Calculated properties

cubic SnNiCuAg (F-43m), +1.5% isotropic strain within the (001) plane
functional: PBE
remark: doubtful
lattice strain perpendicular to the (001) planes: -2.529 %

monoclinic NbTaCN (Cm), uniaxial strain ∥ [010]: -1.2%
functional: LDA
near-Fermi-level density of states (DOS, window half-width ≈ 0.4 eV): 0.381 states/eV per atom

ZnSnSi2O7 (C2)
functional: PBE
formation energy per atom: -2.17 eV atom⁻¹

AlGa3N4 (P-43m), on the lattice of Sc3AlN4
functional: PBEsol
remark: doubtful
mean clamped-ion dielectric constant: 7.112
polarization-averaged long-wavelength refractive index: 2.667

KLiTa2O6 (R3)
functional: AM05
CBM effective mass: 2.66 m₀

YAgTi2O6 (I-42m)
functional: r²SCAN
remark: doubtful
CBM effective mass: 1.88 m₀

tetragonal SnMgO2 (P4mm)
functional: PBEsol+D3
CBM effective mass: 0.47 m₀

CrVAs2Cl2 (P-6m2)
functional: rev-vdW-DF2
lattice constant a: 3.064 angstrom
lattice parameter c: 26.41 angstrom
density ρ: 5.006 g cm⁻³
average nearest-neighbour interatomic distance: 2.425 angstrom
distance from chlorine to the closest atom in its first coordination shell: 2.308 angstrom
largest Cl–ligand distance in the first coordination shell: 2.389 angstrom

CuAu-I ordered InGaAs2 (P-4m2)
functional: PBE
lowest zone-centre optic mode frequency (negative when imaginary): 59.57 cm-1

tetragonal TaTiC2 (P4/mmm)
functional: r²SCAN
formation energy per atom: -0.96 eV atom⁻¹

monoclinic PdCo3GeSi3 (Pm)
functional: PBE
near-Fermi-level density of states (DOS, window half-width ≈ 0.2 eV): 0.347 states/eV per atom

KBiZr2O6 (P4/mmm)
functional: LDA
remark: doubtful
reciprocal of the direction-averaged inverse hole effective mass: 1.710 m₀

cubic MgTe (Fm-3m), rock-salt (B1) input geometry
functional: AM05
formation energy per atom: -0.79 eV atom⁻¹
measured: MgTe (wurtzite (B4), P63mc): formation enthalpy -208 kJ/mol (298 K)

NbNiAl2 (I-4m2)
functional: PET-OMat-S (machine-learned potential)
lowest zone-centre optic mode frequency (negative when imaginary): 140.4 cm-1

Mg2SnSiN4 (I-4)
functional: MACE-MPA-0 (machine-learned potential)
atomic volume: 12.6 A^3/atom

MoWSe4, 2D sheet, biaxial strain ε∥ = +1%
functional: HSE06
calculated smallest direct gap: 1.850 eV